Computed values

| compound | space group | theory | result |
|---|---|---|---|
| BeGe2N4Zn | Pc | the study of doping limits (r2SCAN, against HSE06's band edges) | p-type doping limit above the VBM 1.30 eV; n-type doping limit below the CBM 0.90 eV; lower of the two doping limits, each measured into the gap from its band edge 0.90 eV |
| Bi2Ca2O5 | P-1 | the study of doping limits (r2SCAN, against HSE06's band edges) | p-type doping limit above the VBM 1.14 eV |
| YInSe2 | R-3m | the study of doping limits (r2SCAN+rVV10, against HSE06's band edges) | p-type doping limit above the VBM -0.46 eV; n-type doping limit below the CBM 1.07 eV |
| La6Zn2O10(O2) | Cm | the study of doping limits (r2SCAN, against HSE06's band edges) | p-type doping limit above the VBM 0.75 eV |
| ordered Cd0.8Zn0.2O | Cmc2_1 | the study of doping limits (r2SCAN, against HSE06's band edges) | p-type doping limit above the VBM 0.43 eV |
| ordered CdSe0.8S0.2 | I-4 | the study of doping limits (r2SCAN, against HSE06's band edges) | p-type doping limit above the VBM -0.10 eV; n-type doping limit below the CBM -0.98 eV; lower of the two doping limits, each measured into the gap from its band edge -0.98 eV |
| ordered CdTe0.2Se0.8 | R3m | the study of doping limits (r2SCAN+rVV10, against HSE06's band edges) | p-type doping limit above the VBM -0.42 eV; n-type doping limit below the CBM -0.73 eV |
| GeN2Sr | P2_1/c | the study of doping limits (r2SCAN+rVV10, against HSE06's band edges) | p-type doping limit above the VBM 1.16 eV |
| ordered Mg0.8Cd0.2Te | I-4 | the study of doping limits (r2SCAN, against HSE06's band edges) | p-type doping limit above the VBM 0.20 eV; n-type doping limit below the CBM 0.19 eV; lower of the two doping limits, each measured into the gap from its band edge 0.19 eV |
| BiInTe | Pnma | the study of doping limits (r2SCAN+rVV10, against HSE06's band edges) | p-type doping limit above the VBM -0.16 eV; n-type doping limit below the CBM -0.20 eV |
| Ho2TeSe2 | Fddd | the study of doping limits (r2SCAN+rVV10, against HSE06's band edges) | p-type doping limit above the VBM 0.15 eV; n-type doping limit below the CBM -0.742 eV |
| In2S2Se | I4_1md | the study of doping limits (r2SCAN, against HSE06's band edges) | p-type doping limit above the VBM 0.48 eV |
| antimonselite (diantimony triselenide) | - | the study of doping limits (r2SCAN+rVV10, against HSE06's band edges) | p-type doping limit above the VBM 0.09 eV; n-type doping limit below the CBM 0.33 eV; max(n-type doping limit below CBM, p-type doping limit above VBM) 0.33 eV |
| wolframite-type scandium orthotantalate | P2/c | the study of doping limits (r2SCAN, against HSE06's band edges) | p-type doping limit above the VBM 2.07 eV; n-type doping limit below the CBM 0.71 eV |
| Hg4TeS3 | Pmn21 | the study of doping limits (r2SCAN+rVV10, against HSE06's band edges) | p-type doping limit above the VBM 0.07 eV |
| In4Se8Sn | P-4 | the study of doping limits (r2SCAN+rVV10, against HSE06's band edges) | p-type doping limit above the VBM 0.55 eV; n-type doping limit below the CBM -0.09 eV |